First-principles data

| crystal | space group | case | functional | remark | result |
|---|---|---|---|---|---|
| S-adsorbed Mo(110) (θ = 10.7 S/nm², initially adsorbate-free surface) | - | A = 0.84 nm² per surface cell | r2SCAN+rVV10 | - | N_broken (back bonds, per cell) 0.0 |
| the gas-phase dissociation SeCl(NCO) → SeCl + NCO | - | - | PBE0-D3(BJ)//ωB97X-D3(BJ) | not checked against measurements | energy required to break the bond at T = 0 K 2.50 eV |
| orthorhombic HfO2 | Pca21 | Si_Hf, charge +1, spin 1/2, about C1 symmetry, nucleus: Hf with 7 O at 2.00 to 2.72 Å, 2.72 Å from the atom with the most spin | PBEsol on HSE06 geometries | the electron may be partly the host's own | ∫(ρ↑ − ρ↓) dV over the atom's Voronoi cell -0.002 electrons |
| gaseous TaEtCl | - | name: chloro(ethyl)tantalum | ωB97M-V//ωB97X-D3(BJ) | a ground state's spin is unsure | change in cation energy upon geometry optimization from the neutral structure (cation rearranges) -0.40 eV; anion energy change on optimisation from the neutral molecule's geometry 0.00 eV |
| CH3CH2CH2CH3* ⟶ CH3CH2CH2CH2* + H* at the Al-terminated (110) facet of γ-phase TiAl | - | - | harmonic transition-state theory on optB88-vdW//rev-vdW-DF2 | the same calculation in rev-vdW-DF2 missed its lab check on barriers; a lower minimum than the products' lies just after the saddle | 300 °C reverse rate constant per site at unit coverages, log10(k/s⁻¹) 1.1 |
| gas-phase dissociative ionization e⁻ + BMe2(NMe3) → BMe2 + NMe3⁺ + 2 e⁻ | - | - | ωB97M-V//ωB97X-D3(BJ) | not checked against measurements | thermochemical threshold at 0 K 8.72 eV |
| O vacancy near the interface in HfO2/SiO2/Si(001) | - | 0.9 Å inside the a-SiO2 layer, measured from interface 4 at the lower Si (001) face, site with 2 Si neighbours | TASK | one site in one model; not converged with the cell's size; the same calculation in HSE06 missed its lab check | U_eff (q = +1) -1.30 eV |
| rhombohedral La3Ir2 | R-3 | crystal structure from r2SCAN | r2SCAN with spin–orbit coupling | the structure isn't fully relaxed | G/A (ballistic) across (0001) 0.188 ×10¹⁵ S/m²; G/A (ballistic) across (10-10) 0.211 ×10¹⁵ S/m²; G/A (ballistic) across (11-20) 0.209 ×10¹⁵ S/m²; G/A (ballistic) across (10-11) 0.209 ×10¹⁵ S/m² |